First-principles data

Compound & Space group & Case & Functional & Remark & Result \\
\hline
BiSbSeTe$_{2}$ & R3m, No. 160 & two-dimensional structure, layer count 1 & PBE+D3 & doubtful & ionization potential 4.32 eV \\
In$_{5}$GaAsN$_{5}$ & Cm, No. 8 & - & DFT-r2SCAN & doubtful: it includes the strain energy of another functional's geometry & ΔE$_{mix}$ vs. Cm In$_{5}$GaAs$_{6}$ and Cm In$_{5}$GaN$_{6}$ 119.7 meV per atom \\